Computed values

Mn substituting for Ru at the coincidence interface of RuAl(110) with Ti(0001), most stable site, one solute atom per 1.26 nm², matched at 10:18 surface cells, rotated by 5.3°, Ti strained by -2.2% and -4.2% / r²SCAN (remark: an idealized interface, with no sites tried inside the Ti) / smallest Mn-Al spacing around the Mn solute: 2.66 Å / smallest Mn-Ru spacing around the Mn solute: 2.86 Å / q_Bader of the Mn solute: 0.10 e / μ_Hirshfeld(Mn solute): 3.37 μB / Voronoi polyhedral volume of the Mn solute atom: 14.0 Å3